crystal & symmetry & functional & result \\
\hline
PdSe2 & Pa-3 & r²SCAN & density of states within about 0.4 eV of the Fermi energy 0.554 states/eV per atom \\
Si4Ge3C & P-43m & PBE & density of states within about 0.4 eV of the Fermi energy 0.094 states/eV per atom; Voigt–Reuss–Hill shear modulus 65.35 GPa; E_Hill 158.4 GPa; formation energy referenced to the F-43m phases of SiGe and SiC 268.3 meV per atom; isotropic Poisson ratio (VRH) 0.212; empirically predicted hardness HV 9.868 GPa \\